Computed values

Ti2N (space group P42/mnm), In on N's site
functional: r2SCAN
In site moment, m(In): 0 μ_B
defect relaxation volume: 28.3 Å3
shortest In-Ti interatomic distance: 2.40 Å